{"compound": "SrNb2S6", "space_group": "C2/m", "method": "r2SCAN", "mean distance from the S site to its first shell of neighbours [Å]": 2.420}
{"compound": "Pb2GeSiS8", "space_group": "C2/m", "method": "r2SCAN", "mean distance from the S site to its first shell of neighbours [Å]": 2.611}
{"compound": "monoclinic AlIn3S6", "space_group": "Cm", "method": "r2SCAN+D3(BJ)", "mean distance from the S site to its first shell of neighbours [Å]": 2.491}
{"compound": "Au2AsPS8", "space_group": "C2", "method": "r2SCAN", "mean distance from the S site to its first shell of neighbours [Å]": 2.132}
{"compound": "monoclinic BaGeP2S8", "space_group": "C2/m", "method": "PBEsol", "mean distance from the S site to its first shell of neighbours [Å]": 2.057}
{"compound": "monoclinic TaLuS4", "space_group": "P2/c", "method": "HSE06", "mean distance from the S site to its first shell of neighbours [Å]": 2.392}
{"compound": "monoclinic elemental sulfur", "space_group": "C2/m", "method": "r2SCAN+D3(BJ)", "mean distance from the S site to its first shell of neighbours [Å]": 1.881}
{"compound": "monoclinic MgSbS2Br", "space_group": "C2/m", "method": "HSE06", "mean distance from the S site to its first shell of neighbours [Å]": 2.698}
{"compound": "monoclinic Lu2Si2S7", "space_group": "C2/m", "method": "r2SCAN", "mean distance from the S site to its first shell of neighbours [Å]": 2.116}
{"compound": "monoclinic RbCsH2S2", "space_group": "Pm", "method": "r2SCAN", "mean distance from the S site to its first shell of neighbours [Å]": 1.344}
{"compound": "monoclinic LiS8", "space_group": "C2", "method": "r2SCAN", "mean distance from the S site to its first shell of neighbours [Å]": 1.905}
{"compound": "monoclinic titanium disulphide", "space_group": "P21/c", "method": "r2SCAN", "mean distance from the S site to its first shell of neighbours [Å]": 2.494}